DFT results

HI* + Cl* → HCl* + I* over Ru(0001) at an Cl precoverage of 5.9 per nm², 1.02 nm² cell | harmonic transition-state theory on r2SCAN+rVV10//rev-vdW-DF2 (remark: the same calculation in rev-vdW-DF2 missed its lab check on clean surfaces' barriers; the barrier may be too low, as DFT didn't follow the whole path; DFT didn't follow the whole path) | lg(k_f/s⁻¹) at 200 °C, site-normalised, unit coverages: 5.5 | lg(k_f/s⁻¹) at 300 °C, site-normalised, unit coverages: 6.7 | lg(k_f/s⁻¹) at 400 °C, site-normalised, unit coverages: 7.5 | lg(k_rev/s⁻¹) at 300 °C, site-normalised, unit coverages: 2.4
dissociation of adsorbed Al(CH₃)Cl₂ into Al(CH₃)Cl* and Cl* on Al-terminated NiAl(100) | harmonic transition-state theory on RPBE//rev-vdW-DF2 | log10 k_f(200 °C) in s⁻¹: 10.7 | log10 k_f(300 °C) in s⁻¹: 11.1 | log10 k_f(400 °C) in s⁻¹: 11.4 | lg(k_rev/s⁻¹) at 300 °C, site-normalised, unit coverages: 10.6 | log10 of the probability of reaction per surface impingement from the gas at 300 °C: 0.0
the reaction Hf(N(CH3)2)3(NH3)* → Hf(N(CH3)2)2(NH3)* + N(CH3)2* on Hf/N-terminated HfN(100) | harmonic transition-state theory on optB88-vdW//rev-vdW-DF2 (remark: the same calculation in rev-vdW-DF2 missed its lab check on barriers) | log10 k_f(200 °C) in s⁻¹: 7.9 | log10 k_f(300 °C) in s⁻¹: 9.0 | log10 k_f(400 °C) in s⁻¹: 9.8 | lg(k_rev/s⁻¹) at 300 °C, site-normalised, unit coverages: 2.7
reaction Ru(Me-amd)2(CO)2* → Ru(Me-amd)2(CO)* + CO* on Al/Ru-terminated RuAl(110), Me-amd: N,N'-dimethylacetamidinate | harmonic transition-state theory on optB88-vdW//rev-vdW-DF2 (remark: the same calculation in rev-vdW-DF2 missed its lab check on barriers; the barrier may be too low, as DFT didn't follow the whole path) | log10 k_f(200 °C) in s⁻¹: 12.2 | log10 k_f(300 °C) in s⁻¹: 12.4 | log10 k_f(400 °C) in s⁻¹: 12.5 | lg(k_rev/s⁻¹) at 300 °C, site-normalised, unit coverages: 6.1 | log10 of the probability of reaction per surface impingement from the gas at 300 °C: 0.0
reaction AlBr* + H* → Al* + HBr* on Al-terminated D023-ZrAl3(110) | harmonic transition-state theory on optB88-vdW//rev-vdW-DF2 (remark: the same calculation in rev-vdW-DF2 missed its lab check on barriers; the path's real top is probably higher; only an estimate, as no saddle converged) | lg(k_f/s⁻¹) at 200 °C, site-normalised, unit coverages: -3.9 | lg(k_f/s⁻¹) at 300 °C, site-normalised, unit coverages: -0.7 | lg(k_f/s⁻¹) at 400 °C, site-normalised, unit coverages: 1.5 | lg(k_rev/s⁻¹) at 300 °C, site-normalised, unit coverages: 12.0
CH₄* → CH₃* + H* on Rh(211) precovered with 7.5 × 10¹⁴ CH₃ cm⁻², 1.07 nm² cell | harmonic transition-state theory on rev-vdW-DF2 (remark: this method missed its lab check on clean surfaces' barriers) | log10 k_f(200 °C) in s⁻¹: -3.3 | log10 k_f(300 °C) in s⁻¹: -1.1 | log10 k_f(400 °C) in s⁻¹: 0.5 | lg(k_rev/s⁻¹) at 300 °C, site-normalised, unit coverages: 9.7 | log10 of the probability of reaction per impinging gas molecule at 300 °C, provided the layer does not block it: -12.6
the reaction SiH3CH3* → CH3* + SiH3* on Si-terminated C54-TiSi2(111) precovered with 8.8 Br per nm², 1.36 nm² cell | harmonic transition-state theory on rev-vdW-DF2 (remark: this method missed its lab check on clean surfaces' barriers; the surface itself rearranges; an adsorbed state may be short-lived; the layer has a lower arrangement that the search missed; the search may have missed a lower arrangement of the layer; may include a further rebuilding of the surface; the layer is metastable; only an estimate, as no saddle converged) | log10 k_f(200 °C) in s⁻¹: -13.2 | log10 k_f(300 °C) in s⁻¹: -9.3 | log10 k_f(400 °C) in s⁻¹: -6.5
reaction cyclo[CH(SiI₂)CHCHCHCH]* → (Cp)* + SiI₂* on Si/Ti-terminated Ti₅Si₃(0001) | harmonic transition-state theory on optB88-vdW//rev-vdW-DF2 (remark: the same calculation in rev-vdW-DF2 missed its lab check on barriers; the surface itself rearranges; the program warned about an electronic state) | log10 k_f(200 °C) in s⁻¹: 4.0 | log10 k_f(300 °C) in s⁻¹: 5.6 | log10 k_f(400 °C) in s⁻¹: 6.7
reaction Ir(C2H4)2(Cp)* + O* → Ir(cyclo[CCHCHCHCH])(C2H4)2* + OH* on Ir(211) precovered with 7.7 O per nm², 1.82 nm² cell | harmonic transition-state theory on RPBE//rev-vdW-DF2 (remark: the barrier may be too high, as the path starts above the reactants' lowest state; may be too fast, as any rise to the separated fragments isn't counted) | lg(k_f/s⁻¹) at 200 °C, site-normalised, unit coverages: -0.4 | lg(k_f/s⁻¹) at 300 °C, site-normalised, unit coverages: 1.9 | lg(k_f/s⁻¹) at 400 °C, site-normalised, unit coverages: 3.6
CH₃CH(CH₃)NCHCH₃* → CH₃CH(CH₃)NCCH₃* + H*, Al/Cu-terminated θ-CuAl₂(101) | harmonic transition-state theory on r2SCAN+rVV10//rev-vdW-DF2 (remark: the same calculation in rev-vdW-DF2 missed its lab check on barriers) | log10 k_f(200 °C) in s⁻¹: 7.0 | log10 k_f(300 °C) in s⁻¹: 8.2 | log10 k_f(400 °C) in s⁻¹: 9.0 | lg(k_rev/s⁻¹) at 300 °C, site-normalised, unit coverages: 5.5 | log10 of the probability of reaction per surface impingement from the gas at 300 °C: 0.0
MoSi₂(112) surface reaction MoCl₅* → MoCl₄* + Cl* (tetragonal structure, Si-terminated slab, 6.5 at./nm² of preadsorbed Cl), 1.24 nm² cell | harmonic transition-state theory on RPBE//rev-vdW-DF2 (remark: the surface itself rearranges; the layer rearranges into a higher form than its reference, and a lower one may exist; an adsorbed state may be short-lived; the barrier may be far too high, as the path may not begin at the reactant's lowest pose; the saddle has no imaginary mode on a rigid slab; may include a further rebuilding of the surface; the saddle is mainly another motion than the bond's breaking; may be too fast, as any rise to the separated fragments isn't counted; further bonds break past the saddle; the reactant is unbound in this method, so this means little) | log10 k_f(200 °C) in s⁻¹: -25.7 | log10 k_f(300 °C) in s⁻¹: -19.5 | log10 k_f(400 °C) in s⁻¹: -15.2
reaction CoCp(CO)2* → Co(CO)2* + (Cp)* on Co/Si-terminated CoSi(100) precovered with 14.1 Si per nm², 1.56 nm² cell | harmonic transition-state theory on optB88-vdW//rev-vdW-DF2 (remark: the same calculation in rev-vdW-DF2 missed its lab check on clean surfaces' barriers; the surface itself rearranges; the barrier may be too high, as the path starts above the reactants' lowest state; DFT didn't follow the whole path; may be too fast, as any rise to the separated fragments isn't counted) | log10 k_f(200 °C) in s⁻¹: 8.5 | log10 k_f(300 °C) in s⁻¹: 9.4 | log10 k_f(400 °C) in s⁻¹: 10.0
SiH₄* → SiH₃* + H* on W-precovered, Si-terminated tetragonal WSi₂(112) (18.5 W/nm²), 1.24 nm² cell | harmonic transition-state theory on rev-vdW-DF2 (remark: this method missed its lab check on clean surfaces' barriers; an adsorbed state may be short-lived; it may split as it lands; the surface itself rearranges; the layer rearranges into a higher form than its reference, and a lower one may exist; the layer is metastable; only an estimate, as no saddle converged) | log10 k_f(200 °C) in s⁻¹: 9.1 | log10 k_f(300 °C) in s⁻¹: 9.7 | log10 k_f(400 °C) in s⁻¹: 10.2
the reaction HCOOH* → HCOO* + H* on Mo(321) precovered with 5.4 I per nm², 1.11 nm² cell | harmonic transition-state theory on optB88-vdW//rev-vdW-DF2 (remark: the same calculation in rev-vdW-DF2 missed its lab check on clean surfaces' barriers; the layer rearranges into a higher form than its reference, and a lower one may exist) | log10 k_f(200 °C) in s⁻¹: 11.7 | log10 k_f(300 °C) in s⁻¹: 12.1 | log10 k_f(400 °C) in s⁻¹: 12.3 | lg(k_rev/s⁻¹) at 300 °C, site-normalised, unit coverages: 0.5
dissociation of adsorbed CH₃CCH₃ into CH₃CCH₂* and H* on Al-terminated Ni₂Al₃(101̄1) | harmonic transition-state theory on r2SCAN+rVV10//rev-vdW-DF2 (remark: the same calculation in rev-vdW-DF2 missed its lab check on barriers) | log10 k_f(200 °C) in s⁻¹: 2.8 | log10 k_f(300 °C) in s⁻¹: 4.6 | log10 k_f(400 °C) in s⁻¹: 5.9 | lg(k_rev/s⁻¹) at 300 °C, site-normalised, unit coverages: 2.9
reaction AlH2(N(CH3)3)* → AlH2* + N(CH3)3* on Al/Cu-terminated η2-CuAl(001) (axes b < c < a) | harmonic transition-state theory on RPBE//rev-vdW-DF2 | log10 k_f(200 °C) in s⁻¹: 6.9 | log10 k_f(300 °C) in s⁻¹: 8.2 | log10 k_f(400 °C) in s⁻¹: 9.0 | lg(k_rev/s⁻¹) at 300 °C, site-normalised, unit coverages: 9.1
SiI₂OC(CH₃)(CHC(CH₃)(O))* → acac* + SiI₂* over ScSi(010), Sc/Si termination, axes c < a < b, acac: acetylacetonate | harmonic transition-state theory on optB88-vdW//rev-vdW-DF2 (remark: the same calculation in rev-vdW-DF2 missed its lab check on barriers; only an estimate, as no saddle converged; a reactant or product has no intact minimum; further bonds break past the saddle) | log10 k_f(200 °C) in s⁻¹: 9.5 | log10 k_f(300 °C) in s⁻¹: 10.0 | log10 k_f(400 °C) in s⁻¹: 10.4
bond-breaking step that turns adsorbed CHCNH into adsorbed CHCN plus hydrogen adatom on Co/Si-terminated CoSi₂(110) | harmonic transition-state theory on optB88-vdW//rev-vdW-DF2 (remark: the same calculation in rev-vdW-DF2 missed its lab check on barriers) | log10 k_f(200 °C) in s⁻¹: 4.5 | log10 k_f(300 °C) in s⁻¹: 6.0 | log10 k_f(400 °C) in s⁻¹: 7.1 | lg(k_rev/s⁻¹) at 300 °C, site-normalised, unit coverages: 4.6
the reaction Mo(NH3)(PF3)2* → Mo(NH3)(PF3)* + PF3* on Mo/N-terminated β-Mo2N(001) | harmonic transition-state theory on RPBE//rev-vdW-DF2 (remark: the path may rise further; only an estimate, as no saddle converged; further bonds break past the saddle) | log10 k_f(200 °C) in s⁻¹: 12.2 | log10 k_f(300 °C) in s⁻¹: 12.3 | log10 k_f(400 °C) in s⁻¹: 12.3 | lg(k_rev/s⁻¹) at 300 °C, site-normalised, unit coverages: 12.7